[LDA] ZrSi2 [Cmcm], (001) surface, 5.5 Å film: density of states N(E) averaged over approximately E_F ± 0.2 eV = 0.530 states/eV per atom
[LDA] dhcp cobalt metal(0001) surface [P6_3/mmc, No. 194], thickness t = 4.0 Å: density of states N(E) averaged over approximately E_F ± 0.2 eV = 0.792 states/eV per atom, spin polarization ratio near the Fermi energy = -53.76 %, highest spin magnetic moment among all atomic sites = 1.680 μ_B
[r²SCAN] Si5CGe4 [R3m, No. 160]: density of states N(E) averaged over approximately E_F ± 0.2 eV = 0.051 states/eV per atom
[LDA] B2 cobalt monoaluminide(110) surface, thickness t = 12.0 Å: density of states N(E) averaged over approximately E_F ± 0.2 eV = 0.482 states/eV per atom